Calculated properties

compound & symmetry & system & method & remark & result \\
\hline
TaV$_{5}$N$_{6}$ & No. 189 & - & PET-OMAD-S (machine-learned potential) & - & volume 8.7 Å³/atom \\
ordered Sn$_{0.25}$Si$_{0.75}$(11$\bar{2}$0) & No. 156 & hydrogen-terminated film, 8.0 Å thick & r²SCAN & - & surface formation energy with respect to the bulk and H$_{2}$ molecules 0.108 J/m2 \\
scheelite SrWO$_{4}$ & No. 88 & neutral tungsten-site vacancy, 24 atoms/cell & GGA-PBE & - & cell spin magnetic moment 6 μB; max. atomic spin moment m$_{s}$ 1.385 μB \\
rock salt HfN(0 0 1) & No. 225 & 13.5 Å slab & r²SCAN & - & surface energy 1.62 J/m2 \\
rock salt LaSb(0 0 1) & - & 19.4 Å slab & GGA-PBEsol & - & surface energy 0.58 J/m2 \\
ordered PtS$_{0.5}$SeTe$_{0.5}$ & - & indium substituting for platinum (next to 3 Se and 3 Te) in a sheet, 1/8 substitution & LDA & doubtful & vacuum work function 5.46 eV \\
WGeSi & C2/m & (100) surface, 8.3 Å film & revPBE & - & average DOS within approximately ±0.2 eV of the Fermi level 0.531 states/eV per atom \\
SbVSe$_{4}$ & No. 187 & molybdenum substituting for vanadium, 1/4 substitution & PBE+D3(BJ) & - & substitution energy 0.36 eV \\